Calculated properties

Task: estimate the PBEsol result for rhombohedral HfTaO4 (space group No. 166) (-1.5% [0001] uniaxial strain).
Answer: calculated VBM–CBM gap 0.00 eV

Q: What does PBEsol give for tetragonal silver indium molybdate (space group No. 82) (P = 20 GPa)?
A: The calculated VBM–CBM gap is 0.58 eV.
In the lab, AgInMo2O8 (phase not stated) shows an optical gap of 2.25 eV (powder, nanostructure, hydrothermal nanosheets, UV-vis diffuse reflectance).

Task: estimate the GW (G₀W₀@PBE) result for hexagonal Al2SeS (space group No. 187) (lattice fixed to that of Ga2SeS).
Answer: calculated VBM–CBM gap 1.92 eV

Q: What does rSCAN give for tetragonal strontium tin oxide?
A: The calculated VBM–CBM gap is 2.41 eV.
Experiment gives SrSnO3 (Pnma) a band gap of 3.93 eV.